Computed values

The reaction Y-O + NH3 → Y-NH2 + H-O of one molecule with one Y-O bond in a-Y2Si2O7 (at one 2.37 Å bond picked as typical, with the attacked Y bonded to 7 O, and the leaving O to 1 Si and 2 Y at angles of 87° and 129° to the bond, in the product) was studied in r2SCAN+rVV10 (remark: a learned potential made the glass; other bonds change too; the attacked bond doesn't fully break), where its distance from the attacked Y to the leaving O equals 2.51 Å, its distance from the attacked Y to the molecule's N equals 2.44 Å, its distance from the molecule's N to the transferred H equals 2.93 Å and its distance from the leaving O to the transferred H equals 0.98 Å.

The point defect Na_{Al} in Al7BN8 in Cm, #8 (an ordered alloy, on the 4b site with 4 N neighbours at a mean 1.90 Å) was studied in DD-RSH-CAM (remark: this charge state isn't settled), where its distance from the Na atom to its nearest neighbour, N (charge +4) equals 2.20 Å, its displacement of the Na atom from the lattice site (charge +4) equals 1.75 Å, its distance from the Na atom to its nearest neighbour, N (charge +2) equals 2.15 Å, its displacement of the Na atom from the lattice site (charge +2) equals 0.94 Å, its distance from the Na atom to its nearest neighbour, N (charge +1) equals 2.13 Å and its displacement of the Na atom from the lattice site (charge +1) equals 0.78 Å.

Within PBEsol ΔSCF on r2SCAN geometries, an N atom (bonded to 1 Al at 1.90 Å and 4 Ti at 1.97 to 2.37 Å; bonded to the added Al; in the electrode's outer plane) at Al on Ti's site (1.0 Å outside the electrode's outer plane) in a stack of TiN(001)/monoclinic ZrO2(010)/TiN(001) capacitor with excess oxygen (5.5 atoms/nm²) (remark: atoms' shifts narrowly missed their lab check; one small model of the interface; atoms move off their sites) is found to have a core-level N 1s binding energy (from the Fermi level, calibrated to one measured line) of 396.38 eV, a core-level N 1s binding-energy shift (relative to the mean line inside the electrode without the defect) of -1.02 eV, an initial-state part of the N 1s shift (relative to the mean line inside the electrode without the defect) of -1.14 eV and a final-state (screening) part of the N 1s shift (relative to the mean line inside the electrode without the defect) of 0.12 eV.

Within HISS, a vanadium-on-Zn substitution in wurtzite zinc oxide (net spin 0 μB at charge +3 and 1 μB at charge +2) (remark: this method missed its lab check) is found to have a transition level above valence band (+3/+2) of 0.72 eV and a transition level below conduction band (+3/+2) of 2.74 eV.

Within r2SCAN+rVV10, hexafluorobutadiene adsorbed on fluorinated anatase TiO2(101), with 5.2 terminal F and 5.2 bridging F per nm² (coverage 0.86 per nm², intact) (remark: the gap nearly closes, so it's sensitive to the cell and method) is found to have a net Bader charge on the adsorbate of 0.09 e and a vacuum level shift on adsorption of -0.36 eV.

Within HISS, near-interface V_O, SiO2 on Si-strained Si0.75Ge0.25(001) (0.9 Å into the Si0.75Ge0.25 from interface 1, total charge 0, reaction: Si-Si + HCl → Si-Cl + H-Si) (remark: one path at one site in one model; more than one step, with one saddle converged; not checked against measurements) is found to have an energy of the transition state relative to the neutral site alone and HCl in the gas of 1.40 eV.

Within optB88-vdW//rev-vdW-DF2, the reaction Al(CH3)2Cl* → Al(CH3)Cl* + CH3* on Al/Co-terminated CoAl(110) precovered with 6.6 Cl per nm² (0.91 nm² cell) (remark: the same calculation in rev-vdW-DF2 missed its lab check on clean surfaces' barriers; the program warned about an electronic state; the layer rearranges into a higher form than its reference, and a lower one may exist; any barrier to entering the layer is left out) is found to have an energy of the transition state relative to the gas-phase reactant of -0.05 eV.

the reaction Si3H8* → SiH3SiH2SiH2* + H* on Si-terminated CoSi2(111) precovered with 2.7 Me-amd per nm² (1.49 nm² cell, Me-amd: N,N'-dimethylacetamidinate) was studied in rev-vdW-DF2 (remark: the layer has a lower arrangement that the search missed), where its Si-H distance in the transition state (breaking bond) equals 1.72 Å, its magnitude of the transition state's imaginary frequency (rigid slab) equals 444 cm-1, its net Bader charge on the adsorbate in the transition state equals -0.40 e and its zero-point correction to the forward barrier equals -0.07 eV.

The H_{i}-Zn_{Ga} associate in 3C-gallium phosphide (charge -1, spin 1/2, about Cs symmetry, nucleus: Ga with 4 P at 2.34 to 2.37 Å and 1 H at 2.54 Å, 3.85 Å from the atom with the most spin, mean of 2 alike) was studied in DFT-HSE06 (remark: this charge is never the stable one; the isotropic part lacks core polarization), where its isotropic ⁶⁹Ga hyperfine coupling a equals 195 MHz and its axial ⁶⁹Ga hyperfine coupling b (A∥ = a + 2b) equals 3.93 MHz.

Within HSE06 (partly with r2SCAN force constants) + T-matrix and Boltzmann transport, the point defect As_{Zn} in ZnInGaO4 (indium gallium zinc oxide) in R3m, #160 (ordered model, charge +3, no free-carrier scattering, 1e20 defects/cm³, 300 K, relaxation-time approximation) (remark: the same calculation in r2SCAN missed its lab check on dopants that give free carriers; the defect's scattering is probably a little low; the real, disordered material conducts heat much less well) is found to have a phonon mean free path (below which 50% of the heat is carried) of 280 nm.

An O atom (bonded to 2 In and 1 Ga; 2.83 Å from the defect) at interstitial H (charge +1; as a hydroxyl; nearest metals In at 2.6 Å, In at 2.6 Å, In at 2.6 Å, Ga at 2.7 Å and In at 2.8 Å) in a-InGaZnO (In:Ga:Zn = 3:1:1) was studied in DFT-r2SCAN (remark: not checked against measurements; a learned potential made the glass; includes a lasting rearrangement of the glass; without the cell's charged background, about 0.2 eV higher per unit of positive charge; with the core hole its sign may differ), where its initial-state O 1s binding-energy shift (relative to its element's mean in the defect-free film) equals 0.07 eV and its initial-state O 1s binding-energy shift (relative to the same atom without the defect) equals 0.14 eV.

acidic H3O⁺-promoted hydrolysis of GeH(GeH3)2-GeH3 in water breaking the Ge-Ge bond (cluster model of Ge) (3 further explicit waters, etchant at 1 mol/L, dissociative path) was studied in B3LYP-D4/C-PCM (remark: this method missed its lab check; ωB97M-V's barriers for Ge and SiGe are far above those from measured etch rates), where its Gibbs energy rise at 25 °C (between the two points that set ωB97M-V's barrier) equals 188.7 kJ/mol.

Within DFT-r2SCAN, an O atom (bonded to 2 Ga and 1 Zn; 3.14 Å from the defect) at interstitial H (charge +1; as a hydroxyl; nearest metals Zn at 2.5 Å, Ga at 2.5 Å, Ga at 2.5 Å, Ga at 2.6 Å and Zn at 2.8 Å) in a-GaZnO (Ga:Zn = 1:1) (remark: such values missed their lab check; a learned potential made the glass; includes a lasting rearrangement of the glass) is found to have a quadrupole coupling C_Q of ¹⁷O of 5.10 MHz and a field-gradient asymmetry η of 0.57.

Within r2SCAN+rVV10, a surface O atom (bonded to 4 Mg, and to Hf of the adsorbate; 0.4 Å above the adsorbate-free surface's top heavy atom) beside intact adsorbed Hf(NEtMe)4 on clean (100) surface of MgO (coverage 0.71 per nm²) is found to have a shortest bond length O-Mg of 2.15 Å, a longest bond length O-Mg of 2.23 Å and a bond length O-Hf (to the adsorbate) of 2.24 Å.

Within RPBE//rev-vdW-DF2, the reaction Ir(cod)(Cp)* → Ir(Cp)* + cod* on Ir(211) precovered with 7.7 CO per nm² (1.82 nm² cell, cod: 1,5-cyclooctadiene) (remark: the barrier may be too high, as the path starts above the reactants' lowest state; no saddle was found on the path; the reactant is unbound in this method, so this means little) is found to have an energy of the proposed path's top above the adsorbed reactant of 7.72 eV.

a Ga dangling bond (backed by two As and one O) with added NH2 near the interface of Al2O3 on cation-terminated In0.5Ga0.5As(001) (0.3 Å into the In0.5Ga0.5As from interface 2, the lower cation-terminated (001) face of In0.5Ga0.5As against Al2O3) was studied in DFT-HSE06 (remark: one site in one model; the site was built around H, so may be tight; a lower structure may be missing; the passivant also bonds to other atoms; not checked against measurements), where its binding energy (positive if bound) relative to a free NH2 radical (charge 0 before and after) equals 3.34 eV, its binding energy (positive if bound) relative to a free NH2 radical (Fermi level at the VBM of In0.5Ga0.5As) equals 2.17 eV, its binding energy (positive if bound) relative to a free NH2 radical (Fermi level at mid-gap of In0.5Ga0.5As) equals 2.43 eV and its binding energy (positive if bound) relative to a free NH2 radical (Fermi level at the CBM of In0.5Ga0.5As) equals 2.69 eV.